With r2SCAN, we obtain for ZrSc2N3 [P-3m1, no. 164] an ωp of 4.98 eV, a root-mean-square Fermi velocity of 8.27 ×10⁵ m/s, a resistivity–mean free path product (ρλ) of 16.7 ×10⁻¹⁶ Ω m², a minimum plasma frequency of 3.55 eV, a highest plasma frequency ωp in any direction of 5.56 eV and a product of resistivity and electron mean free path along the most favourable axis of 13.6 ×10⁻¹⁶ Ω m².
Calculations on Cs2TaBr4F2 [C2/m] with r2SCAN+rVV10 yield a mean atomic volume of 32 A^3/atom.
Calculations on Zn4PdRh3 [I4/mmm, no. 139] with r2SCAN yield a dNN(Rh–Zn) of 2.58 Å and a dNN(Pd–Zn) of 2.60 Å.
Calculations on NaN2HO6 [C2/c, no. 15] with r2SCAN yield an energy above the hull (EAH) of 25 meV atom⁻¹, a cohesive energy of 3.71 eV per atom and a crystal density of 2.17 g/cc.